Computed values

Task: estimate the r2SCAN result for monoclinic Y3NiPd2 [P21/m].
Answer: Fermi-level density of states 0.68 per eV per atom

Task: estimate the r²SCAN+rVV10 result for orthorhombic Sn2TeSe2 [Immm].
Answer: mean net atomic charge of Sn from Bader analysis 1.00 e, mean net atomic charge of Te from Bader analysis -0.51 e and mean net atomic charge of Se from Bader analysis -0.74 e

Task: estimate the r2SCAN result for SrMgBe2H8 [P-3].
Answer: enthalpy of formation -0.3 eV per atom

Q: What does r²SCAN+rVV10 give for KCaCl3 [Pm-3m]?
A: The mean net atomic charge of K from Bader analysis is 0.92 e, the mean net atomic charge of Ca from Bader analysis is 1.58 e and the mean net atomic charge of Cl from Bader analysis is -0.83 e.

Q: What does r²SCAN+rVV10 give for monoclinic Tl2SiSe2S [C2/m] (remark: elastically unstable)?
A: The C46 is 4.3 GPa.

Q: What does r2SCAN give for Ti2CdC MAX phase?
A: The electric field gradient V_zz at C is 0.18 ×10²¹ V/m² and the EFG asymmetry parameter η at the C site is 0.00.

Q: What does r2SCAN give for Y2RuIr3Si4 [P-4m2]?
A: The N(E_F) with SOC is 0.41 per eV per atom and the cohesive energy per atom with spin-orbit coupling (SOC) is 6.29 eV per atom.

Q: What does r2SCAN give for orthorhombic Ca2Pd6BAs [Pmmn]?
A: The Re ε_r at 633 nm wavelength is -2.5 and the ε″(633 nm) is 12.

Q: What does r²SCAN+U give for tetragonal AgCoPO4 [I-4]?
A: The electric field gradient V_zz at Ag is 6.59 ×10²¹ V/m², the EFG asymmetry parameter η at the Ag site is 0.00, the electric field gradient V_zz at Co is 3.09 ×10²¹ V/m², the EFG asymmetry parameter η at the Co site is 0.00, the absolute value of the nuclear quadrupole coupling constant of cobalt is 31.4 MHz and the highest ν_NQR(Co) is 6.72 MHz.

Q: What does r2SCAN give for tetragonal SrZn2Ge2 [I4/mmm]?
A: The unscreened Drude plasma energy is 3.68 eV, the lowest unscreened intraband plasma energy over electric-field directions is 2.99 eV, the energy of the lowest plasmon mode is 13.90 eV, the solar-weighted absorptance of an optically thick sample is 48 %, the visible light transmission (VLT) through a 10 nm film is 20 % and the hyperbolic window width is 0.00 eV.

Q: What does r²SCAN+U+rVV10 give for monoclinic NaBaMnCl6 [C2]?
A: The m_e* (4° from [101]) is 3.6 m0, the conduction-band effective mass along b is 8.0 m0 and the conduction-band effective mass along the [10−1] axis is 46 m0.

Task: estimate the r²SCAN + spin-orbit coupling result for ZrMo2O8 [Pmn21].
Answer: magnitude of the valence-band spin splitting 0.00 meV and conduction-electron spin splitting 0.00 meV